[DFT (r2SCAN)] LaInSe2 [P21/m, #11]: average In-site bond length (first coordination sphere) = 2.661 Å
[rev-vdW-DF2] MgGa2TeSe3 [P1, #1] (remark: doubtful: it includes the strain energy of another functional's geometry): formation energy = -0.69 eV/atom